formula	space group	system	theory	log10 of the F tracer diffusion coefficient (or its upper bound) at 500 K with 2% F vacancies, from MD with a DFT-corrected potential [cm²/s]	log₁₀ σ_F (ionic, 500 K, 2% of F sites vacant, MD with DFT-corrected potential, value or upper limit) [S/cm]	Arrhenius barrier E_act for F diffusion at a vacancy fraction of 2% on F sites, by MD with a DFT-corrected force field [eV]
TlKSbF5	Cmcm	element: F, temperature: 500, vacancies: 2	PET-MAD corrected by r2SCAN, by classical dynamics	-6.90	-1.42	0.29